Simulation summary

[DFT (r2SCAN)] In₂Al₂NAs₃ (Amm2, #38), [100]–[001] shear strain: +4.5%: energy difference ΔE with respect to the unstrained lattice = 5.735 meV per atom, shear stress component = 1.895 GPa
[PET-OMat-S (machine-learned potential)] scheelite lutetium orthovanadate, [001]–[100] shear strain: +1.5%: energy difference ΔE with respect to the unstrained lattice = 0.439 meV per atom, shear stress component = 0.812 GPa
[SevenNet-l3i5 (machine-learned potential)] MnFe₆Co (P4/mmm, #123), [001] axis strained by +1.5%, remaining dimensions unchanged: energy difference ΔE with respect to the unstrained lattice = 0.776 meV per atom, σ_uniaxial (tensile > 0) = 1.434 GPa
[SevenNet-l3i5 (machine-learned potential)] AlB2-type niobium diboride, [112̄0]–[0001] shear strain: +4.5%: energy difference ΔE with respect to the unstrained lattice = 9.436 meV per atom, shear stress component = 7.180 GPa
[CHGNet 0.3.0 (machine-learned potential)] Cu2CdSnTe4 (I-42m), +2% uniaxial strain along [110]: energy difference ΔE with respect to the unstrained lattice = 0.342 meV per atom, σ_uniaxial (tensile > 0) = 0.206 GPa
[DFT (PBEsol)] BeHgZn₂Se₄ (R3m, #160), under uniaxial strain of +2% in the [0001] direction: energy difference ΔE with respect to the unstrained lattice = 2.718 meV per atom, σ_uniaxial (tensile > 0) = 2.038 GPa
[Tersoff (force field)] 21R-silicon carbide, under uniaxial strain of -2% in the [11̄00] direction: energy difference ΔE with respect to the unstrained lattice = 5.880 meV per atom, σ_uniaxial (tensile > 0) = -9.087 GPa
[DFT (r2SCAN)] Au₇Cu₂In₂ (Immm, #71), +3% (001) biaxial strain, out-of-plane dimension fixed (remark: doubtful): energy difference ΔE with respect to the unstrained lattice = 23.29 meV per atom
[DFT (PBEsol)] Hg₃Zn₅S₅Se₃ (P3m1, #156), +1% (0001) biaxial strain, out-of-plane dimension fixed: energy difference ΔE with respect to the unstrained lattice = 1.677 meV per atom, average in-plane normal stress (+ tensile, − compressive) = 1.331 GPa
[DFT (r2SCAN)] D023 Pd₃In, (001) biaxial strain, ε = +0.5%: energy difference ΔE with respect to the unstrained lattice = 0.281 meV per atom, average in-plane normal stress (+ tensile, − compressive) = 0.553 GPa
[r²SCAN+D3(BJ)] ZrTeS2 (Pm), +1% biaxial strain in the (001) plane: energy difference ΔE with respect to the unstrained lattice = 1.413 meV per atom, average in-plane normal stress (+ tensile, − compressive) = 0.982 GPa
[DFT (r2SCAN)] FeSi-type chromium monogermanide, [111] axis strained by +1.5%, remaining dimensions unchanged (remark: doubtful): energy difference ΔE with respect to the unstrained lattice = 1.980 meV per atom, σ_uniaxial (tensile > 0) = 3.440 GPa
[rigid-ion Morse (force field)] rock-salt calcium oxide (Fm3̄m, #225), under uniaxial strain of +1.2% in the [110] direction: energy difference ΔE with respect to the unstrained lattice = 0.843 meV per atom, σ_uniaxial (tensile > 0) = 1.654 GPa
[PET-OMat-S (machine-learned potential)] Hg₃Zn₂S₅ (I4̄m2, #119), under uniaxial strain of +0.5% in the [001] direction: energy difference ΔE with respect to the unstrained lattice = 0.067 meV per atom, σ_uniaxial (tensile > 0) = 0.179 GPa
[r²SCAN+D3(BJ)] TiTeSe₂ (Pm, #6), [100] axis strained by +3.6%, remaining dimensions unchanged (remark: doubtful): energy difference ΔE with respect to the unstrained lattice = 8.911 meV per atom
[DFT (r2SCAN)] MnPt₂Co₃ (C2/m, #12), under uniaxial strain of -0.75% in the [010] direction (remark: doubtful): energy difference ΔE with respect to the unstrained lattice = 0.287 meV per atom, σ_uniaxial (tensile > 0) = -0.865 GPa